compound; symmetry; case; functional; computed E_g [eV]
V₃NiN; Pm3̄m; keeping the V₃PtN lattice; HSE06; 0.00
Ag₅Sn₂; P1̄; (010) in-plane biaxial strain of +0.8%; r²SCAN; 0.00
CuAgAl₂S₂Te₂; C2; ordered P1 structure with 50% unlike-atom pairs; r²SCAN; 1.39
SrSiF; R3̄m; -; HSEsol; 0.84